When CsCl-type RuSi (space group Pm-3m) is calculated with SevenNet-0 (machine-learned potential) (remark: without LO-TO splitting), the highest optical phonon frequency at Γ is 265 cm⁻¹. We ran HSE06 on Nb<sub>2</sub>O<sub>8</sub>TiV (space group Cm) and found that its calculated band-gap energy is 0.00 eV. When Cu<sub>6</sub>Se<sub>8</sub>TaV (space group P-4m2) (-2% biaxial strain in the (001) plane) is calculated with MACE-MPA-0 (machine-learned potential), the strain energy is 4.521 meV/atom and the mean in-plane stress (negative in compression) is -1.617 GPa. When Cd2SSe (space group P-4m2) (-1% uniaxial strain along [100]) is calculated with PBEsol+D3, the minimum optical phonon frequency ω<sub>min</sub> at the Γ point (imaginary modes negative) is 40.93 cm⁻¹. Measurements on unstrained RbBr (rock salt, Fm-3m) find a band gap of 7.2 eV (mostly low-temperature values). We ran HSE06 on rubidium bromide (space group Fm-3m) (on the lattice of RbCl) and found that its calculated E<sub>g</sub> (direct) is 5.811 eV. We ran rVV10 on Bi<sub>2</sub>GeSb<sub>2</sub>Te<sub>7</sub> (space group P3m1) (remark: doubtful: the gap is so narrow that the bands may be inverted) and found that its electron band mass is 0.11 m_0. We ran PBEsol on ordered Sn<sub>0.25</sub>Si<sub>0.75</sub> (space group P-3m1) (-1.5% biaxial strain in the (10-10) plane) and found that its unit-cell edge length c is 13.14 Å, its density ρ is 3.698 g cm⁻³, its average nearest-neighbour interatomic distance is 2.395 Å, its minimum first-shell coordination distance d<sub>min</sub> of Si is 2.335 Å, its distance from silicon to the furthest atom in its first coordination sphere is 2.569 Å and its out-of-plane strain normal to (10-10) is 0.920 %. We ran PBEsol on AsCdGeP (space group R3m) (-1% uniaxial strain along [0001]) and found that its average strain perpendicular to the loading direction is 0.313 %.